Calculated properties

F atom loss from gas-phase NbF$_4$(NCO)⁻ to give NbF$_3$(NCO)⁻ was studied in ωB97M-V//ωB97X-D3(BJ) (remark: not checked against measurements; a ground state's spin is unsure; spin-contaminated), where its ΔE of dissociation at 0 K equals 5.76 eV. loss of Cl⁻ from gaseous B$_2$Cl$_4$⁻ to give BCl$_2$BCl (parent molecule: diboron tetrachloride) was studied in ωB97M-V//ωB97X-D3(BJ) (remark: not checked against measurements), where its ΔE of dissociation at 0 K equals 2.97 eV. Within ωB97M-V//ωB97X-D3(BJ), PbBr$_2$⁺ → PbBr⁺ + Br (gas phase) (remark: not checked against measurements) is found to have a ΔE of dissociation at 0 K of 0.78 eV. the gas-phase dissociation Hnacnac⁺ → CH3NC(CH3)CHCCH3⁺ (rearranged) + NHMe (parent molecule: N,N'-dimethyl-2,4-pentanediimine (enamine)) was studied in ωB97M-V//ωB97X-D3(BJ) (remark: not checked against measurements), where its ΔE of dissociation at 0 K equals 2.63 eV. Within ωB97M-V//ωB97X-D3(BJ), the gas-phase dissociation MoOCl(NEt2)⁺ → MoCl(NEt2) + O⁺ (remark: not checked against measurements) is found to have a ΔE of dissociation at 0 K of 12.87 eV. Within ωB97M-V//ωB97X-D3(BJ), H atom loss from gas-phase AlHCl2⁻ to give AlCl2⁻ (remark: not checked against measurements) is found to have a ΔE of dissociation at 0 K of 2.01 eV. the gas-phase dissociation Ga(C5Me5)Me2⁺ (rearranged) → Ga(C5Me5)Me⁺ + CH3 was studied in ωB97M-V//ωB97X-D3(BJ) (remark: not checked against measurements), where its ΔE of dissociation at 0 K equals 1.09 eV. Within ωB97M-V//ωB97X-D3(BJ), the gas-phase dissociation WSF⁻ → WF + S⁻ (remark: not checked against measurements; a ground state's spin is unsure) is found to have a ΔE of dissociation at 0 K of 5.61 eV. Within ωB97M-V//ωB97X-D3(BJ), the gas-phase dissociation SnCl3(NHtBu)⁻ → SnCl2(NHtBu)⁻ + Cl (remark: not checked against measurements) is found to have a ΔE of dissociation at 0 K of 2.16 eV. Within ωB97M-V//ωB97X-D3(BJ), the gas-phase dissociation CF2=CFCH=CH2⁻ → CH2CHCFCF⁻ + F (parent molecule: 1,1,2-trifluoro-1,3-butadiene) (remark: not checked against measurements) is found to have a ΔE of dissociation at 0 K of 3.19 eV. Within ωB97M-V//ωB97X-D3(BJ), loss of Br⁻ from gaseous CClBrI$_2$⁻ to give CClI$_2$ (remark: not checked against measurements) is found to have a ΔE of dissociation at 0 K of 0.76 eV. the gas-phase dissociation Zr(CH2tBu)Cl3⁺ (rearranged) → Zr(CH2tBu)Cl2⁺ (rearranged) + Cl was studied in ωB97M-V//ωB97X-D3(BJ) (remark: not checked against measurements), where its ΔE of dissociation at 0 K equals 2.68 eV.